First-principles data

When a (100) slab of Cd4Pt2Sr in P4_2/mnm is calculated with r²SCAN+rVV10, the electron work function is 2.96 eV.
When a (0001) slab of Ti5C4O in R-3m is calculated with r2SCAN meta-GGA, the electron work function is 4.47 eV.
When a (110) slab of BiYTe in P4/nmm is calculated with r²SCAN+rVV10, the electron work function is 4.04 eV.
We ran r²SCAN+rVV10 on a (310) slab of Nb5Ta6 in C2/m and found that its electron work function is 4.06 eV.
When a (310) slab of Co4Fe5Ge in C2/m is calculated with r2SCAN meta-GGA, the electron work function is 4.42 eV.
When the (10-17) surface of Sc2GeTe in R-3m is calculated with r2SCAN meta-GGA, the electron work function is 4.47 eV.
We ran r²SCAN+rVV10 on a (061) slab of CuZr2Ge4 in Cmcm and found that its electron work function is 4.59 eV.
When the (11-22) surface of LaHg2 in P6/mmm is calculated with r²SCAN+rVV10, the electron work function is 3.36 eV.